Calculated properties

Hf2CO2 (P63/mmc, No. 194) by r2SCAN+rVV10 → D_calc 11.17 g cm⁻³, energy relative to competing phases 307 meV atom⁻¹, cohesive energy per atom 7.82 eV/atom
Zn4BeO5 (Cc, No. 9) by r2SCAN → D_calc 5.49 g cm⁻³, energy relative to competing phases 31 meV atom⁻¹, cohesive energy per atom 4.26 eV/atom